{"compound": "Au6In3Sb2", "space_group": "P21/c", "system": "(010) surface, 11.3 Å film", "method": "r2SCAN+D3(BJ)-ATM", "remark": "doubtful", "mean density of states in a window of roughly ±0.2 eV centred on E_F [states/eV per atom]": 0.296}
{"compound": "Y₃ScAl₄", "space_group": "P4/mmm", "system": "(110) facet, 12.4 Å film", "method": "mBEEF", "mean density of states in a window of roughly ±0.2 eV centred on E_F [states/eV per atom]": 0.484}
{"compound": "Ti₄Mo₃", "space_group": "Cm", "system": "(010) facet, 4.7 Å film", "method": "DFT-PBEsol", "mean density of states in a window of roughly ±0.2 eV centred on E_F [states/eV per atom]": 1.157}
{"compound": "CdSnSeTe", "space_group": "R3m", "system": "sheet, 4 layers", "method": "rev-vdW-DF2", "mean density of states in a window of roughly ±0.2 eV centred on E_F [states/eV per atom]": 0.136}
{"compound": "Zr₂CoGe₂", "space_group": "C2/m", "method": "DFT-r2SCAN", "mean density of states in a window of roughly ±0.2 eV centred on E_F [states/eV per atom]": 0.617}
{"compound": "TaPt₂", "space_group": "Pnma", "system": "(001) facet, 4.3 Å film", "method": "DFT-r2SCAN", "mean density of states in a window of roughly ±0.2 eV centred on E_F [states/eV per atom]": 0.522}
{"compound": "Co₂AuCuSn₄", "space_group": "P3̄m1", "method": "EV93", "mean density of states in a window of roughly ±0.2 eV centred on E_F [states/eV per atom]": 0.607}
{"compound": "Ru₅Ni₂", "space_group": "R3̄m", "system": "(101̄1) facet, 11.4 Å film", "method": "r2SCAN+SOC", "mean density of states in a window of roughly ±0.2 eV centred on E_F [states/eV per atom]": 1.276}
{"compound": "Ir8Pd", "space_group": "I4/mmm", "method": "DFT (LDA)", "mean density of states in a window of roughly ±0.2 eV centred on E_F [states/eV per atom]": 1.062}
{"compound": "Hf2Pd2Au", "system": "(001) film, about 10 Å thick (on the ordered crystal's own axes)", "method": "DFT-HSE06", "mean density of states in a window of roughly ±0.2 eV centred on E_F [states/eV per atom]": 0.463}
{"compound": "Ta₃Mo", "system": "(001) film, about 11 Å thick ({332} on the underlying cubic axes)", "method": "HISS", "mean density of states in a window of roughly ±0.2 eV centred on E_F [states/eV per atom]": 0.699}
{"compound": "CaPtCuGa2", "space_group": "P4/nmm", "system": "(100) surface, 4.3 Å film", "method": "DFT-HSE06", "remark": "doubtful: the cells may differ in a second way, such as a distortion that only some of them made, so their differences needn't come from the stated change", "mean density of states in a window of roughly ±0.2 eV centred on E_F [states/eV per atom]": 0.518}
{"compound": "ScTi₂N₃", "space_group": "Immm", "system": "(010) facet, 6.4 Å film", "method": "DFT (LDA)", "mean density of states in a window of roughly ±0.2 eV centred on E_F [states/eV per atom]": 0.384}
{"compound": "Sc3SeS2", "space_group": "Immm", "system": "(001) surface, 11.1 Å film", "method": "r2SCAN+SOC", "mean density of states in a window of roughly ±0.2 eV centred on E_F [states/eV per atom]": 0.556}
{"compound": "Ba2ZnAl2", "space_group": "Immm", "system": "(010) surface, 6.8 Å film", "method": "DFT-PBEsol", "remark": "doubtful", "mean density of states in a window of roughly ±0.2 eV centred on E_F [states/eV per atom]": 0.882}
{"compound": "SrPd₂InSn", "system": "(100) film, about 9 Å thick (on the ordered crystal's own axes), with Ge for the outermost Sn", "method": "DFT-r2SCAN", "mean density of states in a window of roughly ±0.2 eV centred on E_F [states/eV per atom]": 0.562}